Formula & Case & Theory & Remark & Molecular adsorption energy (negative if bound) [eV] \\
\hline
amorphous HfO2 surface with an OH density of 6.7 nm⁻² & (cyclopentadienyl)tris(dimethylamido)hafnium adsorbed on a full inhibitor layer of 2,2,6,6-tetramethyl-3,5-heptanedione (enol) (bound by Hthd + OH* → C11H19O2* + H2O; 1.7 per nm²), less one molecule per cell,, cell footprint 1.19 nm² & ωB97M-V//r²SCAN+rVV10 & not checked against measurements; one patch of a glass that a learned potential made & -1.32 \\
AlN(0001) surface terminated by NH2 on three quarters of the top Al and by NH3 on the remaining quarter & tetrakis(dimethylamido)molybdenum adsorbed, cell footprint 1.00 nm² & rev-vdW-DF2//r²SCAN+rVV10 & not checked against measurements; the polar slab has an unscreened field & -0.57 \\
amorphous SiO2 surface with an OH density of 4.1 nm⁻² & MoF6 adsorbed on a full inhibitor layer of acetic acid (bound by AcOH + OH* → C2H3O2* + H2O; 3.4 per nm²), cell footprint 1.45 nm² & r²SCAN+rVV10 & not checked against measurements; one patch of a glass that a learned potential made; the slab has a lower form & -0.53 \\
W(110)-(2×1)-O (0.5 ML, threefold hollow sites) & (dimethylamino)trimethylsilane adsorbed, cell footprint 1.13 nm² & rev-vdW-DF2//r²SCAN+rVV10 & not checked against measurements & -0.71 \\
clean ruthenium (0001) surface & TiCl4 adsorbed on a full inhibitor layer of acetic acid (bound by AcOH → C2H3O2* + ½ H2; 7.6 per nm²), less one molecule per cell,, cell footprint 1.57 nm² & optB88-vdW//r²SCAN+rVV10 & not checked against measurements & -0.74 \\
(0001) surface of β-Si3N4 with 6.0 OH and 6.0 NH groups per square nanometre & MoO2Cl2 adsorbed on a full inhibitor layer of bis(dimethylamino)dimethylsilane (bound by SiMe2(NMe2)2 + H* → SiC4H12N* + C2H7N; 2.0 per nm²), less one molecule per cell,, cell footprint 1.50 nm² & r²SCAN+rVV10 & not checked against measurements; the slab has a lower form & -0.93 \\
amorphous Al2O3 surface with an OH density of 7.2 nm⁻² & SiHCl3 adsorbed, cell footprint 1.11 nm² & r²SCAN+rVV10 & not checked against measurements; includes a surface proton's move; one patch of a glass that a learned potential made; the slab has a lower form & -1.03 \\
amorphous Ta2O5 surface with an OH density of 4.7 nm⁻² & ethanol adsorbed, cell footprint 1.27 nm² & HSE06-D3(BJ)//r²SCAN+rVV10 & not checked against measurements; one patch of a glass that a learned potential made; the slab has a lower form & -1.15 \\
pristine TiN(100) & tetrakis(dimethylamido)hafnium adsorbed on a full inhibitor layer of butylphosphonic acid (bound by BuPO3H2 → PC4H10O3* + ½ H2; 5.6 per nm²), less one molecule per cell,, cell footprint 1.78 nm² & optB88-vdW//r²SCAN+rVV10 & not checked against measurements & -0.81 \\
clean molybdenum (110) surface & MoCl5 adsorbed on a full inhibitor layer of diethyl disulfide (bound by Et2S2 → 2 C2H5S*; 2.6 per nm²), cell footprint 1.54 nm² & rev-vdW-DF2//r²SCAN+rVV10 & not checked against measurements; the adsorbed precursor is ionized, so this holds only at about one per cell & -1.97 \\
hydroxylated monoclinic ZrO2(-111), with 4.5 bridging OH per nm² & HfCl4 adsorbed on a full inhibitor layer of (dimethylamino)trimethylsilane (bound by SiMe3(NMe2) + H* → SiC3H9* + C2H7N; 3.0 per nm²), 1.33 nm² cell & r²SCAN+rVV10 & not checked against measurements & -0.35 \\
clean cobalt (0001) surface & MoCl5 adsorbed on a full inhibitor layer of acetylacetone (enol) (bound by Hacac → C5H7O2* + ½ H2; 2.7 per nm²), cell footprint 1.47 nm² & optB88-vdW//r²SCAN+rVV10 & not checked against measurements; the adsorbed precursor is ionized, so this holds only at about one per cell; the inhibitors move aside, over an unknown barrier & -1.70 \\